First-principles data

r²SCAN+D3(BJ)-ATM gives Rb2NbSeBrCl4 in I4mm a hole mass (harmonic mean over directions) of 1.626 m_e, a highest zone-centre vibration of the computed cell of 346.2 cm⁻¹ and an energy of mixing from Rb2NbSeCl5 and Rb2NbSeBr5 in the I4mm structure of -4.368 meV/atom.